Calculations on Au substituting for Rh in RhAl3 (space group P4/mmm) (1 in 8) with DFT-PBE yield a substitution energy E_sub of 1.43 eV.
With DFT (r2SCAN), we obtain for the point defect Fe(V) in VTi2N3 (space group I4/mmm) (1 in every 5 substituted) a substitution energy E_sub of 1.23 eV.
With AM05, we obtain for the point defect O(N) in YN (space group P63/mmc) (1 in every 24 substituted) (remark: doubtful: it includes the strain energy of another functional's geometry) a substitution energy E_sub of -2.79 eV.
Calculations on the point defect Al(Ga) in ZnGaInO4 (space group R3m) (1 in every 4 substituted) with PET-OMat-S (machine-learned potential) yield a substitution energy E_sub of -2.79 eV.
Calculations on the point defect Mg(In) in Al3InPAs3 (space group Cm) (1 in every 4 substituted) with PET-OMat-S (machine-learned potential) yield a substitution energy E_sub of -0.14 eV.
With DFT-PBEsol, we obtain for the point defect Ga(C) in C (space group Ia-3) (1 in every 32 substituted) a substitution energy E_sub of 6.32 eV.
With rVV10, we obtain for the point defect Cl(O) in montroydite (HgO) (1 in every 16 substituted) (remark: doubtful: it includes the strain energy of another functional's geometry) a substitution energy E_sub of 0.74 eV.
Calculations on the point defect B(Si) (site 1 of 3) in ordered Ge0.625Si0.375 (space group R3m) (1 in every 12 substituted) with DFT-PBE (remark: doubtful: it includes the strain energy of another functional's geometry) yield a substitution energy E_sub of 1.00 eV.
With PET-OMAD-S (machine-learned potential), we obtain for Mo substituting for Ti in TiCoNiSi3 (space group R3m) (under -1% of biaxial strain in the (0001) plane (on the ordered crystal's own axes), 1 in 4) a substitution energy E_sub of 0.80 eV.
With DFT (r2SCAN), we obtain for Pb substituting for Ga in D019 Ti3Ga (space group P63/mmc) (1 in 6) a substitution energy E_sub of 1.11 eV.
With DFT (r2SCAN), we obtain for the point defect Se(Te) in ZnTe (space group F-43m) (1 in every 16 substituted) a substitution energy E_sub of -0.42 eV.
With DFT-PBE, we obtain for Ge substituting for In in delafossite CuInO2 (space group R-3m) (1 in 7) a substitution energy E_sub of 0.74 eV.
With DFT-PBE, we obtain for In substituting for Li in Pd3Li (space group Pm-3m) (1 in 8) a substitution energy E_sub of -0.47 eV.
With DFT-PBE, we obtain for the point defect Zr(Ti) in orthorhombic TiBaO3 (+0.5% biaxial strain in the (001) plane, 1/6 doping) (remark: doubtful) a substitution energy E_sub of -0.86 eV.
With DFT (LDA), we obtain for the point defect Zn(Fe) in CoFeSi4 (space group R-3m) (1 in every 4 substituted) (remark: doubtful: it includes the strain energy of another functional's geometry) a substitution energy E_sub of 1.42 eV.
With vdW-DF2, we obtain for the point defect Bi(Te) (next to 2 Pb and 4 Sn) in SnPbTe2 (space group P4/mmm) (1 in every 16 substituted) (remark: doubtful: it includes the strain energy of another functional's geometry) a substitution energy E_sub of 1.50 eV.
With DFT (r2SCAN), we obtain for the point defect Sc(Ga) (site 2 of 2) in Ga2MgGeN4 (space group I-4) (1 in every 10 substituted) a substitution energy E_sub of -1.88 eV.
With DFT-PBEsol, we obtain for the point defect Sb(Mo) in MoC (space group P63/mmc) (1 in every 18 substituted) (remark: doubtful) a substitution energy E_sub of 4.99 eV.
Calculations on the point defect Ga(Si) (site 4 of 4) in ordered Sn0.2Si0.8C (space group R3m) (1 in every 16 substituted) with DFT-PBEsol (remark: doubtful) yield a substitution energy E_sub of 1.91 eV.
Calculations on S substituting for Br in CdI2-type MgBr2 (space group P-3m1) (under -0.5% of biaxial strain in the (0001) plane, 1 in 18) with DFT (LDA) (remark: doubtful: it includes the strain energy of another functional's geometry) yield a substitution energy E_sub of 2.71 eV.
Calculations on P substituting for C in Si2CGe (space group P63mc) (1 in 8) with revTPSS (remark: doubtful: it includes the strain energy of another functional's geometry) yield a substitution energy E_sub of -0.40 eV.
Calculations on the point defect In(Si) in 2H-SiC (space group P63mc) (1 in every 18 substituted) with SevenNet-l3i5 (machine-learned potential) yield a substitution energy E_sub of 3.20 eV.
With DFT-PBE, we obtain for the point defect S(Te) (3-fold site) in SnGe2SeTe2 (space group P3m1) (1 in every 8 substituted) a substitution energy E_sub of -0.12 eV.
Calculations on Sn substituting for Al in MoAlSi (space group P3212) (1 in 9) with DFT (LDA) (remark: doubtful: it includes the strain energy of another functional's geometry) yield a substitution energy E_sub of 1.45 eV.
With DFT-PBE, we obtain for the point defect N(O) (3-fold site) in polar orthorhombic HfO2 (space group Pca21) (1 in every 16 substituted) a substitution energy E_sub of 5.22 eV.
With rev-vdW-DF2, we obtain for the point defect Cu(Mn) in H2MnO2 (space group C2/m) (1 in every 6 substituted) a substitution energy E_sub of 1.64 eV.
Calculations on the point defect In(Hg) in ordered Cd0.5Hg0.5Te (space group R3m) (1 in every 7 substituted) with SevenNet-l3i5+D3(BJ) (machine-learned potential) yield a substitution energy E_sub of -0.33 eV.
Calculations on B substituting for Si in SiO2 (space group I41/amd) (1 in 10) with DFT-PBEsol (remark: doubtful) yield a substitution energy E_sub of 5.21 eV.
Calculations on the point defect Sn(Al) (site 2 of 4) in Al4Te2SeS (space group P3m1) (1 in every 16 substituted) with MACE-MPA-0+D3(BJ) (machine-learned potential) yield a substitution energy E_sub of 0.69 eV.
Calculations on the point defect Ga(Al) (site 1 of 2) in Al2CdS4 (space group I-4) (1 in every 10 substituted) with PET-OMat-S (machine-learned potential) yield a substitution energy E_sub of 1.04 eV.
Calculations on the point defect Se(Cl) in InLiAsCl (space group R3m) (1 in every 7 substituted) with DFT-PBEsol yield a substitution energy E_sub of 1.73 eV.
Calculations on the point defect Al(Si) in ordered Ge0.5Si0.5O2 (space group Cmmm) (1 in every 4 substituted) with DFT-PBEsol yield a substitution energy E_sub of 0.99 eV.